Computed values

formula & symmetry & case & functional & remark & result \\
\hline
a-InGaZnO (In:Ga:Zn = 1:4:1) & - & Ga atom (bonded to 4 O; 2.55 Å from the defect) at interstitial H (charge -1; as a hydroxyl; nearest metals Ga at 2.5 Å, Ga at 2.5 Å, Ga at 2.7 Å, Ga at 2.9 Å and Zn at 2.9 Å) & LAK on r2SCAN geometries & such values missed their lab check; a learned potential made the glass; metals trap two of the electrons, and in HSE06 such forms are almost never as stable as charge +1; includes a lasting rearrangement of the glass & ⁷¹Ga QCC (C_Q) 19.8 MHz \\
bilayer of H-MoSeTe (Se-Mo-Te from the bottom) on H-MoSeTe (Te-Mo-Se from the bottom) in AbA CbC stacking & - & sites lettered from the bottom, anions in capitals & optB86b-vdW & not checked against measurements & VB edge position relative to E$_{vac}$ on the upper side -4.339 eV; CB edge position vs. top vacuum level -3.699 eV \\
first transition state for Sc–N bond cleavage in ScCl$_2$(H$_2$O)-NHSc(OH)$_2$(H$_2$O) (ScN cluster model) by HF in water & - & 3 further explicit waters, etchant at 1 mol/L, a path on which the metal first binds the new group; at this point: Sc-F forms & ωB97M-V/SMD//B3LYP-D4 & - & Sc–N(leaving group) Wiberg bond index 0.46; intrinsic atomic orbital partial charge on the central scandium atom 1.17 e; net atomic charge of the leaving N from IAO population analysis -1.00 e; WBI(Sc–F, forming) 0.09 \\
AlH$_3$–N(CH$_3$)$_3$ bond cleavage in adsorbed AlH$_3$(N(CH$_3$)$_3$) on Rh(111) precovered by 9.9 F/nm², giving AlH$_3$* + N(CH$_3$)$_3$* & - & 1.01 nm² cell & harmonic transition-state theory on RPBE//rev-vdW-DF2 & any barrier to entering the layer is left out; may be too fast, as any rise to the separated fragments isn't counted & base-10 logarithm of the reaction probability per incident gas molecule at 300 °C, if not blocked by the layer -5.8 \\
scandium and tungsten co-doped tetragonal-phase HfO$_2$ (P42/nmc), at 12.5% and 6.25% of cation sites, respectively & - & stress-free, one quasi-random Hf26Sc4W2O64 cell & r2SCAN+rVV10 & not checked against measurements; the tetragonal cell is distorted, and is tetragonal only on average; the atoms moved further after the cell was relaxed, which leaves some stress & bulk modulus (Voigt–Reuss–Hill average) 217 GPa; Hill average of the shear modulus, μ$_H$ 71 GPa \\
the product complex of the gas-phase protolysis Co(Me-amd)2 + HCOOH → Co(Me-amd)(HCOO) + HMe-amd & - & quartet; HMe-amd: N,N'-dimethylacetamidine, Me-amd: N,N'-dimethylacetamidinate & ωB97X-D3(BJ) & - & distance between the Co and N atoms whose bond is broken in the reaction 2.03 Å; Co-N Mayer bond order (bond broken by the reaction) 0.47; distance between the H and O atoms whose bond is broken in the reaction 1.78 Å; H-O Mayer bond order (bond broken by the reaction) 0.10; distance between the Co and O atoms that become bonded in the reaction 1.99 Å; cobalt-oxygen bond order from Mayer analysis for the bond that the reaction forms 0.61 \\
the reaction cyclo[CH(CH2CH3)CH2CH2CH2CH2]* → cyclo[C(CH2CH3)CH2CH2CH2CH2]* + H* on Al-terminated Ni2Al3(10-11) & - & - & harmonic transition-state theory on optB88-vdW//rev-vdW-DF2 & the same calculation in rev-vdW-DF2 missed its lab check on barriers & log10 of the forward rate constant in s⁻¹ at 200 °C -2.9; log10 of the forward rate constant in s⁻¹ at 300 °C -0.2; log10 of the forward rate constant in s⁻¹ at 400 °C 1.7; log10 of the reverse rate coefficient in s⁻¹ per surface site at 300 °C, for unit coverages of the reacting species -2.8; common logarithm of the reaction probability per molecule striking the surface from the gas at 300 °C -10.9 \\
TaC & Fm-3m & Pd migration by the interstitial mechanism & r2SCAN & not checked against measurements & barrier to long-range 3D migration 2.15 eV; solution energy at the highest saddle point, relative to bulk Pd 10.76 eV; energy of the true interstitial relative to the lowest-energy configuration, in which it occupies a host site 0.18 eV; diffusion barrier between interstitial sites, excluding paths that rest on a host atom's site 1.97 eV \\
TiO$_2$/GeO$_2$ superlattice (rutile phase, (101) stacking) & - & 1 and 3 cation planes in turn, stress-free, space group P21/c, the ideal rutile cell's axes, single domain at 0 K and fixed strain & PBEsol & the same calculation in r2SCAN+rVV10 missed its lab check; undoped rutile TiO2 comes out much too soft & smallest principal static dielectric constant ε$_s$,min 18.0; intermediate principal value of the static permittivity tensor 233; largest principal zero-frequency dielectric constant 273 \\
reaction TaHCp2(NH)* → TaCp2(NH)* + H* on N-terminated ε-TaN(10-11) & - & - & harmonic transition-state theory on r2SCAN+rVV10//rev-vdW-DF2 & the same calculation in rev-vdW-DF2 missed its lab check on barriers & log10 of the forward rate constant in s⁻¹ at 200 °C 12.0; log10 of the forward rate constant in s⁻¹ at 300 °C 12.2; log10 of the forward rate constant in s⁻¹ at 400 °C 12.4; log10 of the reverse rate coefficient in s⁻¹ per surface site at 300 °C, for unit coverages of the reacting species 7.5 \\
hydroxylated α-Al2O3(0001), with 15.3 bridging OH per nm² & - & reaction O-H* + Ni(iPr-amd)2 → O-Ni(iPr-amd)* + HiPr-amd (first ligand exchange; iPr-amd = N,N'-diisopropylacetamidinato), 1.37 nm² cell & transition-state theory on ωB97M-V//r2SCAN+rVV10 & r2SCAN+rVV10 missed its lab check on barriers; a higher saddle may lie on the way; a spin crossing wasn't calculated; crowded by its periodic images; the products lie above the transition state & common logarithm of the rate constant in s⁻¹ for the adsorbed reactant to cross the barrier at 100 °C 8.1; common logarithm of the rate constant in s⁻¹ for the adsorbed reactant to cross the barrier at 200 °C 9.2; common logarithm of the rate constant in s⁻¹ for the adsorbed reactant to cross the barrier at 300 °C 9.9; common logarithm of the rate constant in s⁻¹ for the adsorbed reactant to cross the barrier at 400 °C 10.4 \\
amorphous Al$_2$O$_3$ on the (001) surface of SnO & - & O atom (bonded to 1 H at 0.98 Å and 2 Al at 1.78 to 1.94 Å; bonded to the added H; 1.1 Å into the amorphous Al2O3 from the interface) at a regular Sn-Al bond with added H (charge +1; 0.3 Å into the SnO from the interface) in a stack & HSE06 ΔSCF on HSE06+D3(BJ) geometries & atoms' shifts narrowly missed their lab check; one small model of the interface; the passivant doesn't stay bonded at the defect; the named bond stays whole, and another breaks; includes this model's interface dipole & O 1s core-level shift relative to the mean binding energy inside defect-free SnO 3.72 eV \\
Si–O bond cleavage in Si(OSiH$_3$)$_3$-OH (a cluster model of SiO$_2$) by NH$_2$O⁻ in aqueous solution & - & 3 further explicit waters, etchant at 1 mol/L, associative path & r2SCAN-D4/SMD//B3LYP-D4 & this method missed its lab check & Gibbs free energy of activation ΔG‡ at 25 °C for the greatest climb from the reactants or any previously reached minimum 87.0 kJ/mol; common logarithm of the transition-state theory (TST) rate per bond per second in 1 molar etchant at 25 °C -2.5 \\
interstitial O near the Si(001)/SiO$_2$ interface & - & 2.8 Å into the Si from interface 1, bonded to 2 Si at charge 0, Fermi level at the VBM of Si, against O2 molecules & HISS & one site in one model; not checked against measurements & ΔE$_f$, charge state 0 -3.23 eV \\
adsorbate-free Mo(110) & - & band of the C-C stretch of CH bonded to two C and Ru (mixed with the bend of CH bonded to two C and Ru; the higher in wavenumber of 2 such; 2 modes per cell) at the reacting site after the step RuCp2 → Ru(C5H5)* + C5H5*, 1.1 nm² cell & rev-vdW-DF2 & not checked against measurements; the product may have lower forms & per-cell infrared absorption intensity for light polarized normal to the surface 0.1 km/mol \\
reaction Ir(EtCp)(cod)* + O* → Ir(cyclo[C(CHCH3)CHCHCHCH])(cod)* + OH* on Ir(211) & - & cod: 1,5-cyclooctadiene & harmonic transition-state theory on rev-vdW-DF2 & this method missed its lab check on barriers; an adsorbate's ring lies on the surface, and has nearly left its metal; a lower path, on which other bonds change too, may exist; the barrier may be far too high, as the path may not begin at the reactant's lowest pose & log₁₀(k$_1$/s⁻¹), forward step, per site with θ = 1 for each adsorbed reactant, T = 200 °C -4.5; log₁₀(k$_1$/s⁻¹), forward step, per site with θ = 1 for each adsorbed reactant, T = 300 °C -1.3; log₁₀(k$_1$/s⁻¹), forward step, per site with θ = 1 for each adsorbed reactant, T = 400 °C 0.9; log10 of the reverse rate coefficient in s⁻¹ per surface site at 300 °C, for unit coverages of the reacting species -9.3 \\
amorphous In-Zn oxide (In:Zn = 1:2) & - & Zn atom (with a share of the trapped electrons; neighbours O at 1.88 and 1.95 Å; nearest metal Zn at 2.44 Å; 2.88 Å from the defect) at an O vacancy holding one H (charge -1; as H on metal; the missing O was bonded to 4 Zn; nearest metals Zn at 1.8 Å, Zn at 1.8 Å, Zn at 2.0 Å, Zn at 2.1 Å and Zn at 2.9 Å) & r2SCAN & such values missed their lab check; a learned potential made the glass; it may ionize in a larger cell; metals trap two of the electrons, and in HSE06 such forms are almost never as stable as charge +1 & ⁶⁷Zn quadrupolar coupling constant C_Q 45.8 MHz; quadrupole asymmetry parameter η 0.55 \\
h-BN & P6$_3$/mmc, no. 194 & B-vacancy pair (B$_\text{N}$–Va$_\text{N}$), at the measured lattice, charge 0, spin 1/2, about Cs symmetry, nucleus: N with 3 B at 1.44 to 1.45 Å, 3.59 Å from the atom with the most spin, mean of 2 alike & DD-PBE0 on HSE06 geometries & - & a$_{iso}$(¹⁴N) 2.56 MHz; axial part b of the ¹⁴N hyperfine interaction (A∥ = a$_{iso}$ + 2b) 0.78 MHz; ¹⁴N NQCC -0.11 MHz; site spin magnetisation (Voronoi-cell integration) 0.017 electrons \\
cubic niobium carbide (NbC) & Fm-3m, no. 225 & O interstitial defect (O$_\text{i}$), most stable site, O taken from H2O with release of H2 & RPBE on rescaled r2SCAN geometries & not checked against measurements; the defect's cell may have distorted, which slightly raises its energy & heat of solution without zero-point correction 4.19 eV; solution energy including r2SCAN zero-point energy 3.95 eV \\
SiH$_3$N(CH$_3$)$_2$* dissociation into SiH$_2$N(CH$_3$)$_2$* and H* on Si-terminated Mo$_3$Si(110) with 14.8 preadsorbed F atoms per nm² & - & 1.35 nm² cell & harmonic transition-state theory on optB88-vdW//rev-vdW-DF2 & the same calculation in rev-vdW-DF2 missed its lab check on clean surfaces' barriers; the surface itself rearranges; the layer rearranges into a lower form than its reference; an adsorbed state may be short-lived; it may split as it lands; counts from the reactant's rearranged layer; the top may be too high, as its layer is in a higher form than the reactant's; may include a further rebuilding of the surface; the saddle is mainly another motion than the bond's breaking; may be too fast, as any rise to the separated fragments isn't counted & log10 of the forward rate constant in s⁻¹ at 200 °C 1.6; log10 of the forward rate constant in s⁻¹ at 300 °C 3.5; log10 of the forward rate constant in s⁻¹ at 400 °C 4.7 \\
elementary step NiCl$_2$* → NiCl* + Cl* on δ-phase Ni$_2$Si(100) in the b < a < c axis setting (Ni termination) with Si pre-adsorbed at 13.4 per nm² & - & 1.05 nm² cell & harmonic transition-state theory on RPBE//rev-vdW-DF2 & the surface itself rearranges; it may split as it lands; the saddle is mainly another motion than the bond's breaking & log10 of the forward rate constant in s⁻¹ at 200 °C 9.9; log10 of the forward rate constant in s⁻¹ at 300 °C 10.4; log10 of the forward rate constant in s⁻¹ at 400 °C 10.6 \\
MoSi2 & I4/mmm & Y on Si's site & r2SCAN & not checked against measurements; may not be converged with the cell's size & solution energy of Y relative to bulk Y and bulk Si 3.14 eV \\
N vacancy near the interface of SiO$_2$ deposited on the polar faces of Al$_{0.25}$Ga$_{0.75}$N & - & 5.9 Å into the Al0.25Ga0.75N from interface 2, the N face, (000-1), of Al0.25Ga0.75N against SiO2, total charge +1, reaction: the N vacancy + H2 → 2 H on its cations & HSE06 & one path at one site in one model; the H2 is bound to the site; the start is hardly a minimum; not checked against measurements & barrier for the forward reaction 0.02 eV; ΔE = E$_{final}$ − E$_{initial}$ -2.15 eV \\
hydroxylated wurtzite ZnO(10-10), with 3.0 terminal OH, 3.0 bridging OH and 3.0 H2O per nm² & - & etch step *Zn + *OH + HF(g) + HF(g) → *Zn-F + HF(g) + H2O(g) (HF turning OH into H2O, with a second HF as the proton's relay), 1.34 nm² cell & r2SCAN+rVV10 & not checked against measurements; a barrierless path may exist; a higher saddle may lie on the way; the saddle covers only a later part of the step; the saddle covers only part of the step & reverse activation energy relative to the adsorbed products 0.18 eV \\
hexagonal zinc sulfide (ZnS) & P6$_3$mc, no. 186 & wurtzite structure, in shear on (0001) along [1-100], other stresses relaxed & r2SCAN & - & d(Zn–S) of the most stretched bond at shear strain γ = 33.2% 2.556 Å; d(Zn–S) of the most stretched bond at shear strain γ = 35% 2.665 Å \\
a-InGaZnO (In:Ga:Zn = 1:1:2) & - & O atom (bonded to 1 Ga and 2 Zn; 3.77 Å from the defect) at an O vacancy holding one H (charge -1; as H on metal; the missing O was bonded to 1 In, 1 Ga and 2 Zn; nearest metals In at 1.7 Å, Zn at 2.1 Å, Zn at 2.2 Å, Ga at 2.6 Å and Ga at 3.5 Å) & LAK on r2SCAN geometries & such values missed their lab check; a learned potential made the glass; metals trap two of the electrons, and in HSE06 such forms are almost never as stable as charge +1 & ¹⁷O quadrupolar coupling constant C_Q 3.41 MHz \\
a-InGaZnO (In:Ga:Zn = 3:1:1) & - & O atom (bonded to 3 In; 3.69 Å from the defect) at an O vacancy holding one H (charge -1; as H on metal; the missing O was bonded to 2 In and 2 Zn; nearest metals Zn at 1.7 Å, In at 1.9 Å, Zn at 2.2 Å, In at 2.4 Å and Zn at 3.3 Å) & r2SCAN & not checked against measurements; a learned potential made the glass; it may ionize in a larger cell; metals trap two of the electrons, and in HSE06 such forms are almost never as stable as charge +1; without the cell's charged background, about 0.2 eV higher per unit of positive charge; with the core hole its sign may differ & initial-state O 1s core-level binding energy shift relative to the O average in the defect-free film -0.22 eV; change in the atom's initial-state O 1s binding energy on introducing the defect -0.15 eV \\
interstitial H near the interface of amorphous Y2O3 on amorphous SiO2 & - & 3.8 Å into the amorphous Y2O3 from interface 1, bonded to 1 O at charge +2, bonded to 3 Y at charge -1, Fermi level at the VBM of amorphous Y2O3, against H2 molecules & r2SCAN & one site in one model; includes a wider rearrangement of the stack; a charge may be bound only by the small cell; its depth differs with its charge; not checked against measurements & ΔE$_f$, charge state +2 -2.58 eV \\
trigonal tantalum nitride (Ta$_2$N) & P-3m1, no. 164 & isolated [2-1-10] nanowire with a diameter of 1.15 nm, made, 24 atoms per repeat, as Ta16N8 & r2SCAN & not checked against measurements; magnetic here, unlike the bulk, perhaps spuriously & formation energy per atom relative to the parent bulk crystal at 0 K 0.897 eV atom⁻¹; effective surface energy γ$_{eff}$ at 0 K (excess energy per nominal area) 3.10 J m-2 \\
polar orthorhombic Pca21 phase of ZrO$_2$ codoped with nitrogen on 1.56% and fluorine on 1.56% of the anion sites & - & stress-free, Zr32O62NF cell, uniform polarization reversal with the polar and spacer layers swapping roles & r2SCAN+rVV10 & - & average relative displacement of anions and cations on polarization reversal 0.568 Å; average dynamical charge per anion along the switching path -1.96 e \\
unsupported w-AlN(0001) film (P6_3mc, 6 cation layers) & - & 2×2 cell, with 1 × (Cl⁻ added on the positive face and H⁺ added on the negative face) per 33 Å² cell, faces named by its polarization as cut & PBEsol on r2SCAN+rVV10 geometries & not checked against measurements; the film left that phase as it relaxed, and what it became depends on the search; the bare film is only metastable & energy of reaction of the pristine film with HCl, per charge pair formed on its faces (negative if exothermic) -8.314 eV \\
wet-etch step in which H$_3$PO$_4$ in water breaks the Zr-O bond of the ZrO$_2$ cluster model Zr(OH)$_3$-OZr(OH)$_3$ & - & 1 further explicit water, etchant at 1 mol/L, a path on which the metal first binds the new group & ωB97M-V/SMD//B3LYP-D4 & this method missed its lab check; in ωB97M-V/SMD it lies below a neighboring minimum, so is no barrier from that side; includes the metal's uptake of water; the metal may hold too few waters; forms with a further bridge, which can be much lower, were left out & Gibbs free energy of the first transition state (Zr-O bond formation) relative to the separated reactants at 25 °C -41.9 kJ/mol \\